Calculations on a vacant beryllium site in wurtzite beryllia in P6$_{3}$mc (charge -2, atom: Be with 4 O at 1.55 to 1.69 Å, 2.6 Å from the defect) with DFT (r2SCAN) yield a QTAIM atomic charge of Be in the ground state of 1.72 e and a Bader charge difference Δq of Be (defective minus pristine crystal) of 0.00 e.